perovskite BaTiO3 supercell of 8 formula units with 1 Ti replaced by Mg and 1 O removed, lowest arrangement found, stress-free, space group Cm, pseudocubic axes a ≤ b ≤ c | DFT (LDA) (remark: the same calculation in r2SCAN+rVV10 missed its lab check; the cell is polar, so this may be a frozen ferroelectric's response) | soft-mode frequency along the a axis 83 1/cm | soft-mode frequency along the b axis 83 1/cm | soft-mode frequency along the c axis 150 1/cm | soft-mode fraction of the ionic dielectric constant along a 0.35 | relative contribution of the soft mode to the lattice dielectric constant along b 0.35 | relative contribution of the soft mode to the lattice dielectric constant along c 0.17
a (101) superlattice of rutile TiO2 and GeO2, 2 and 2 cation planes in turn, stress-free, space group P21/c, the ideal rutile cell's axes | DFT-PBEsol (remark: the same calculation in r2SCAN+rVV10 missed its lab check; undoped rutile TiO2 comes out much too soft) | soft-mode frequency along the a axis 250 1/cm | soft-mode frequency along the b axis 145 1/cm | soft-mode frequency along the c axis 386 1/cm | soft-mode fraction of the ionic dielectric constant along a 0.23 | relative contribution of the soft mode to the lattice dielectric constant along b 0.12 | relative contribution of the soft mode to the lattice dielectric constant along c 0.63